| Crystal | Space group | Theory | Elastic Debye temperature θ<sub>D</sub> [K] |
|---|---|---|---|
| NbW4Mo | C2/m | GGA-PBEsol | 393.3 |
| HfPTe | Immm | GGA-PBEsol | 297.4 |
| BaGaPd<sub>2</sub> | R-3m | GGA-PBEsol | 201.6 |
| In<sub>2</sub>NaNi<sub>2</sub> | P-1 | r²SCAN | 223.8 |
| Al<sub>4</sub>Ni<sub>2</sub>TaTi | Pmm2 | r²SCAN | 409.4 |
| Pd<sub>11</sub>V | Cmmm | GGA-PBEsol | 340.0 |
| Na6MgSn2 | C2/m | GGA-PBEsol | 201.4 |
| LaRh<sub>4</sub>Si<sub>4</sub>Sm | Cmmm | MACE-MPA-0 (machine-learned potential) | 370.9 |
| LaNb2O6 | C2/m | GGA-PBEsol | 457.6 |
| Ba<sub>4</sub>CaO<sub>6</sub>Sr | C2/m | LDA | 365.7 |
| Al<sub>2</sub>In<sub>3</sub>P<sub>5</sub> | C2/m | GGA-PBEsol | 347.5 |
| Ba<sub>6</sub>IrO<sub>2</sub> | C2/m | GGA-PBEsol | 113.9 |
| AlLa<sub>4</sub>SSbSe | P-1 | MACE-MPA-0 (machine-learned potential) | 225.8 |
| Al<sub>3</sub>As<sub>4</sub>B | Cm | r²SCAN | 443.8 |
| AuGaSc | Pnma | PET-MAD-S 1.6 (machine-learned potential) | 249.6 |
| AgMo<sub>5</sub> | P2/m | GGA-PBEsol | 365.2 |